According to PET-OMat-S (machine-learned potential), open-framework elemental silicon (Si24) (space group Cmcm, orthorhombic) ((001) biaxial strain, ε = -1.5%) has a softest optical mode frequency at q = 0 (negative if unstable) of 56.32 cm-1.
According to PET-OMat-S (machine-learned potential), HfPt2CoSi4 (space group Pm) has a softest optical mode frequency at q = 0 (negative if unstable) of 64.79 cm-1.
According to Buckingham (force field), titanium(IV) oxide-B (at 4 GPa) has a softest optical mode frequency at q = 0 (negative if unstable) of 152.6 cm-1.
According to r²SCAN, SnSi3Ge4 (space group P-4m2, tetragonal) (+1.6% [001] uniaxial strain, lateral dimensions fixed) has a softest optical mode frequency at q = 0 (negative if unstable) of 63.25 cm-1.
At the PBE level, GaAl2PAs2 (space group P3m1, trigonal) (-0.75% strain applied along the [0001] axis) shows a softest optical mode frequency at q = 0 (negative if unstable) of 62.82 cm-1.
At the PBE level, K2NaAlAs2 (space group Ibam) shows a softest optical mode frequency at q = 0 (negative if unstable) of 73.94 cm-1.
According to PET-MAD-S 1.6 (machine-learned potential), MgTe3 (space group P-42_1m, tetragonal) (-3% (001) biaxial strain, out-of-plane dimension fixed) has a softest optical mode frequency at q = 0 (negative if unstable) of 15.98 cm-1.
At the PET-MAD-S 1.6+D3(BJ) (machine-learned potential) level, 3R-moly disulfide (at 6 GPa) shows a softest optical mode frequency at q = 0 (negative if unstable) of 281.7 cm-1.